DFT results

DFT (r2SCAN) run on interstitial N at the coincidence interface of B20 CoSi(001) with O-terminated α-quartz SiO2(0001), one impurity atom per 1.54 nm², near-coincidence match of 8:7 surface cells, in-plane rotation 0°, misfit accommodated by straining SiO2 2.9% and 1.8% (remark: this method missed its lab check; an idealized interface, with no sites tried inside the SiO2; the partner has distorted; the host has moments that may be an artifact; the interface was relaxed in a higher electronic state; the conductor would break within itself first; the fracture surfaces are metastable; the bare oxygen-rich face may have a lower form) finished: effect of solute on work of separation, per solute atom, Rice-Wang (positive = cohesion-enhancing, negative = embrittling), CoSi-side fracture surface carrying the solute = -0.10 eV, shift in the work of separation per unit interface area due to segregation, for cleavage leaving the solute on CoSi = -0.01 J/m2
HSE06-D3(BJ)//r2SCAN+rVV10 run on OH-terminated amorphous Ta2O5 (4.7 OH nm⁻²), reaction SiMe3(NMe2) → SiC5H15N(H)* (in which the surface's O-H bond parts, with what it took from the surface in brackets; SiMe3(NMe2) = (dimethylamino)trimethylsilane), 1.27 nm² of surface per supercell (remark: not checked against measurements; one patch of a glass that a learned potential made; the slab has a lower form) finished: final-state energy with products adsorbed, relative to reactants at infinite separation = -1.56 eV